{"formula": "F–Si(100)(2×1) with one Si–F bond per dimer atom", "case": "surface Si atom (bonded to 3 Si, and to O of the adsorbate; 1.4 Å below the adsorbate-free surface's top heavy atom) beside reacted AlMe2(OiPr) (turned into C5H13AlFO (with F from the slab, on Si)), θ = 0.85 nm⁻²", "xc": "r²SCAN on r²SCAN+rVV10 geometries", "remark": "other products may be lower", "Si Bader charge (ground state) [e]": 0.89, "Bader charge on Si in the core-hole state, including the charge of the hole [e]": -0.22}
{"formula": "α-quartz SiO2", "sg": "P3_221, no. 154", "case": "phosphorus on the silicon site (P_Si), charge +1, atom: Si with 4 O at 1.60 to 1.67 Å, 3.1 Å from the defect", "xc": "r²SCAN", "net Bader charge on Si in the ground state [e]": 3.23, "change in Si Bader charge relative to the perfect crystal [e]": 0.00}
{"formula": "clean (0001) surface of β-Si3N4", "case": "surface Si atom (bonded to 3 N, and to C of the adsorbate; 0.3 Å below the adsorbate-free surface's top heavy atom) beside intact adsorbed CO, θ = 0.67 nm⁻²", "xc": "r²SCAN on r²SCAN+rVV10 geometries", "remark": "the surface is metastable, as it has a lower form", "Si Bader charge (ground state) [e]": 2.90, "Bader charge on Si in the core-hole state, including the charge of the hole [e]": 2.54}
{"formula": "4H-SiC", "case": "phosphorus–oxygen defect pair (P_Si–O_i), 4H polytype, +1 charge state, Si site with 4 C neighbors at 1.88–1.89 Å and C site with 4 Si neighbors at 1.88–1.90 Å", "xc": "r²SCAN", "q_Bader(Si) for one atom 3.5 Å from the defect center [e]": 2.72, "q_Bader(C) for one atom 3.6 Å from the defect center [e]": -2.75, "q_Bader(C) for one atom 3.7 Å from the defect center [e]": -2.69, "q_Bader(Si) for one atom 3.9 Å from the defect center [e]": 2.73, "q_Bader(Si) for one atom 4.2 Å from the defect center [e]": 2.72}